Simulation summary

ordered Hf<sub>0.5</sub>Ti<sub>0.5</sub>TaSe<sub>4</sub> [P-1, #2] by mBEEF (remark: doubtful: it includes the strain energy of another functional's geometry) → ΔE<sub>mix</sub> vs. C2/m TiTaSe<sub>4</sub> and C2/m HfTaSe<sub>4</sub> 2.080 meV/atom